Computed values

A Re atom occupying a Lu lattice site in M-type LuTaO$_{4}$ (with 25% rhenium) was studied in N12, where its computed widest band gap in the vicinity of the Fermi level equals 2.374 eV and its computed ε(lowest unoccupied) − ε(highest occupied) equals 0.077 eV.
The (110) surface of PbCO2Cl (C2/m) (4.1 Å film) was studied in hybrid DFT (HSE06), where its computed band gap equals 4.5 eV.
Os$_{4}$Sb$_{4}$Te$_{3}$S (P1) was studied in MS-PBEl (remark: doubtful: it includes the strain energy of another functional's geometry), where its energy relative to the composition-weighted average of OsSbTe and OsSbS in their P21/c forms equals 41.47 meV atom⁻¹.
Within DFT (PBEsol), a (10-10) film of ScZr8 (about 7 Å thick ({11-20} on the underlying hexagonal axes)) is found to have a work function Φ of 4.2 eV.